DFT results

When an In atom (bonded to 4 O; 2.72 Å from the defect) at interstitial H (charge -1; as a hydroxyl; nearest metals In at 2.6 Å, Zn at 2.7 Å, In at 2.7 Å, Ga at 3.0 Å and Ga at 3.1 Å) in amorphous InGaZnO4 of low density (4.75 g/cm³) is calculated with HSE06 on r²SCAN geometries (remark: such values missed their lab check, which had only other elements; a learned potential made the glass; metals trap two of the electrons, and in HSE06 such forms are almost never as stable as charge +1; the sign means little, as η is near 1), the ¹¹⁵In quadrupole coupling C_Q (eQV_zz/h) is -117 MHz.